Calculations on the reaction Ru(chd)(CO)3* → Ru(cyclo[CH2CHCHCHCHCH])(CO)3* + H* on Ru(0001) precovered with 5.0 O per nm² (1.59 nm² cell, chd: 1,3-cyclohexadiene) with optB88-vdW//rev-vdW-DF2 (remark: the same calculation in rev-vdW-DF2 missed its lab check on clean surfaces' barriers; the barrier may be too high, as the path starts above the reactants' lowest state) yield an activation barrier from the adsorbed reactant of 1.07 eV and an energy of the transition state relative to the gas-phase reactant of -1.65 eV.